formula	space group	functional	magnetic moment [μB per atom]
tetragonal niobium oxytrichloride	P-42_1m, No. 113	r²SCAN+rVV10	0.00